Simulation summary

gas-phase reaction Ca(OEt)2 → Ca(OEt) + OEt | PBE0-D3(BJ) | reactant Ca-O distance to the leaving group: 2.025 Å | overall Wiberg-Mayer bond order between the leaving ligand and the rest of the complex: 0.35 | relaxed bond force constant k$_{relaxed}$ for the bond that dissociates: 236 N/m | q$_{Bader}$(LG), reactant (LG = leaving group): -0.82 e | vertical electronic dissociation energy (unrelaxed fragments): 392 kJ/mol